formula & space group & system & method & result \\
\hline
WMoS3Se & Cm & +1.5% biaxial strain in the (100) plane & PBE+D3(BJ) & longest W bond length in the first coordination shell 2.535 Å; strain perpendicular to the (100) plane -0.780 % \\
W2Mo & Cmme & - & r2SCAN & longest W bond length in the first coordination shell 2.749 Å \\